Within HISS, hexagonal rhodium monophosphide (P6₃/mmc) (remark: without LO-TO splitting) is found to have a highest optical phonon frequency at Γ of 351 cm⁻¹.
rhombohedral Ga₄ZnAs₄S (R3m) was studied in r²SCAN (remark: without LO-TO splitting), where its highest optical phonon frequency at Γ equals 344 cm⁻¹.
Within r²SCAN+D3(BJ), trigonal MoVSSe₃ (P3m1) (remark: without LO-TO splitting) is found to have a highest optical phonon frequency at Γ of 435 cm⁻¹.
orthorhombic CoIrRuNb (Pmmm) (at p = 1.5 GPa) was studied in PET-OMat-S (machine-learned potential) (remark: without LO-TO splitting), where its highest optical phonon frequency at Γ equals 207 cm⁻¹.
SnGe4C (I-4m2) (at 3 GPa) was studied in PET-OMat-S (machine-learned potential) (remark: without LO-TO splitting), where its highest optical phonon frequency at Γ equals 482 cm⁻¹.
In2Ga2As3Sb (P3m1) (+1% biaxial strain in the (0001) plane) was studied in r²SCAN (remark: without LO-TO splitting), where its highest optical phonon frequency at Γ equals 249 cm⁻¹.
Within PET-MAD-S 1.6 (machine-learned potential), rhombohedral ZnMg₆Se₃Te₄ (R3m) (remark: without LO-TO splitting) is found to have a highest optical phonon frequency at Γ of 321 cm⁻¹.
cubic PbCuRhTi (F4̄3m) was studied in BEEF-vdW (remark: without LO-TO splitting), where its highest optical phonon frequency at Γ equals 170 cm⁻¹.
Within vdW-DF3-opt2, trigonal ZrIn₂Br₆ (P3̄m1) (remark: without LO-TO splitting) is found to have a highest optical phonon frequency at Γ of 221 cm⁻¹.
Within r²SCAN, kesterite-type CZGS ((110) in-plane biaxial strain of +1.5%) (remark: without LO-TO splitting) is found to have a highest optical phonon frequency at Γ of 359 cm⁻¹.
Within GGA-PBEsol, rhombohedral MoTa₄ (R3̄m) ([112̄0] axis strained by +2.25%, remaining dimensions unchanged) (remark: without LO-TO splitting) is found to have a highest optical phonon frequency at Γ of 201 cm⁻¹.
orthorhombic niobium disilicide (Cmcm) was studied in MACE-MPA-0 (machine-learned potential) (remark: without LO-TO splitting), where its highest optical phonon frequency at Γ equals 359 cm⁻¹.
CaPd5Si (P4/mmm) was studied in SevenNet-l3i5 (machine-learned potential) (remark: without LO-TO splitting), where its highest optical phonon frequency at Γ equals 344 cm⁻¹.
tetragonal ZnHgTe₂ (I4̄2d) (at p = 4.5 GPa) was studied in HISS (remark: without LO-TO splitting), where its highest optical phonon frequency at Γ equals 213 cm⁻¹.
Within HISS, Ti6Ga2O (P-3m1) (remark: without LO-TO splitting) is found to have a highest optical phonon frequency at Γ of 498 cm⁻¹.
Within HSE06, cubic BiNiLa (F4̄3m) (+2.4% [001]/[110] shear strain) (remark: without LO-TO splitting) is found to have a highest optical phonon frequency at Γ of 141 cm⁻¹.